crystal & space group & method & heat of formation [eV atom⁻¹] & experiment \\
\hline
Rh9IrZn2 & P4/mmm & r2SCAN & -0.10 & - \\
monoclinic CuAl₂O₄ (copper aluminum oxide) & Cm & r2SCAN & -2.52 & CuAl2O4 (Fd-3m): formation enthalpy = -1823 kJ/mol (298 K) \\
YMg2Cu4 & I4/mmm & r2SCAN & -0.14 & - \\
trigonal ScZrN (scandium zirconium nitride) & P3m1 & r2SCAN & -1.36 & - \\
PaSnSe3 & P21/m & r2SCAN+rVV10 & -1.09 & - \\
trigonal PdPtGe₂ (palladium platinum germanide) & P-3m1 & r2SCAN & -0.39 & - \\
rhombohedral Li₂LaIO₆ & R-3 & r2SCAN & -1.89 & - \\
monoclinic MnSb₂O₆Te & C2/c & r2SCAN+U & -1.42 & - \\